DFT results

With r²SCAN on r²SCAN+rVV10 geometries, we obtain for a surface Hf atom (bonded to 6 O, and to C of the adsorbate; 0.8 Å below the adsorbate-free surface's top heavy atom) beside intact adsorbed InMe3 on bare monoclinic HfO2(-111) (coverage 0.76 per nm²) a ground-state QTAIM charge of Hf of 2.64 e and a Hf Bader charge (core-hole state, incl. hole charge) of 2.73 e.